Computed values

PBEsol0 gives PbGe3Te4 [R3m] (at 2 GPa) a calculated smallest direct gap of 1.606 eV and a median energy of the optical transitions of 3.092 eV.

GGA-PBEsol gives GaNiAgSc [F-43m] an energy of formation of -0.39 eV per atom.

r2SCAN meta-GGA predicts that ReTa4 [I4/m] has a volume of 17.3 Å³ per atom.

HSE06 hybrid DFT gives Mn4WTi5 [P4/mmm] (at 16 GPa) a density of states within about 0.2 eV of the Fermi level of 0.622 states/eV per atom.